Computed values

| Compound | Symmetry | Theory | Remark | Formation enthalpy [eV atom⁻¹] |
|---|---|---|---|---|
| Au12Cu3Zn | P4/mmm | MACE-MPA-0 (machine-learned potential) | - | -0.04 |
| Mg6NiO8 | No. 225 | r2SCAN meta-GGA | - | -2.60 |
| HfZr7Au8In4 | No. 38 | DFT (PBEsol) | - | -0.59 |
| Ti4Ir3 | No. 2 | HSE06 hybrid DFT | doubtful: it includes the strain energy of another functional's geometry | -0.92 |
| Y5ZrN6 | No. 12 | DFT (PBEsol) | - | -1.89 |
| TaNb11 | No. 71 | MACE-MPA-0 (machine-learned potential) | doubtful: it relaxed to a cell whose proportions differ from the given one's by over 8% | 0.00 |
| BaSr2Mg3O6 | C2 | DFT (PBEsol) | - | -2.65 |
| HgZn4S2Te3 | No. 8 | r²SCAN+SOC | doubtful: it includes the strain energy of another functional's geometry | -0.58 |
| CsAuClF2 | No. 12 | PBEsol+D3(BJ) | doubtful: it includes the strain energy of another functional's geometry | -1.47 |
| Sr2MoAgO6 | No. 12 | r2SCAN meta-GGA | - | -2.27 |
| HfTiAu2 | No. 12 | DFT (PBEsol) | - | -0.46 |
| hexagonal FeGe | No. 191 | HSE06 hybrid DFT | doubtful: it includes the strain energy of another functional's geometry | 0.08 |